Simulation summary

We ran r²SCAN+rVV10 on the reaction Ti(NMe2)4 → Ti(NMe2)3* + NMe2* (dissociative adsorption) on bare Si(100) showing the p(2×2) buckled-dimer structure (slab model with a 1.18 nm² lateral cell) (remark: not checked against measurements) and found that its adsorption energy before reaction (negative if bound) is -3.48 eV, its reaction energy (from the separated reactants to the product) is -3.82 eV and its reaction energy (from the separated reactants to the product, at the best site found) is -3.92 eV.
When the etch step Cl2(g) → Cl (on a further Ge) + Cl (on a further Si), with the surface's Si-Ge parted (the first reaction of Cl2 near the Si-Ge dimer bond of (*Ge)2(*GeH)SiH) on Si0.5Ge0.5(100)-(2×1), with one H on each dimer atom (at a site where one Ge atom starts bonded to H at 1.54, Si at 2.40, Si at 2.41, Si at 2.44 Å, 1.22 nm² cell) is calculated with rev-vdW-DF2//r²SCAN+rVV10 (remark: not checked against measurements; one random arrangement of the alloy), the adsorption energy before reaction (negative if bound) is -0.26 eV and the reaction energy (from the separated reactants to the product) is -3.03 eV.